First-principles data

Formula  Symmetry  Method  Result
C24H24N10O2Pd  #2  r2SCAN+rVV10  mean Bader basin volume (Pd) 20.4 Å³; mean Bader basin volume (C) 9.6 Å³; mean Bader basin volume (O) 19.1 Å³; mean Bader basin volume (N) 15.0 Å³; mean Bader basin volume (H) 5.0 Å³
magnesium iron germanide (Mg2Fe3Ge)  #194  r2SCAN  volume 15.0 Å³ per atom
cesium calcium bromide  #140  r2SCAN+SOC  valence spin splitting 0.00 meV; valence spin splitting coefficient α 0.00 eV Å; conduction spin splitting 0.00 meV; conduction spin splitting coefficient α 0.00 eV Å
MgFe2  P63/mmc  r2SCAN  electrons per atom (filled shells, Fe 3d) 6.8; band centre from the Fermi level (filled shells, Fe 3d) -2.36 eV
ScZr5Al6 intermetallic  #71  r2SCAN  nearest neighbours (Zr–Al) 2.98 Å; nearest neighbours (Sc–Al) 3.00 Å
SrMn(CO3)2  #148  r2SCAN+U  mean electron mass 1.40 electron masses
ZnCo2F6  P-31m  r2SCAN+U  hole mass (in the ab plane) 15 m_e
Y3Mg3Pd2Cu intermetallic  #189  r2SCAN  mean Bader basin volume (Y) 17.6 Å³; mean Bader basin volume (Mg) 8.7 Å³; mean Bader basin volume (Pd) 37.7 Å³; mean Bader basin volume (Cu) 39.1 Å³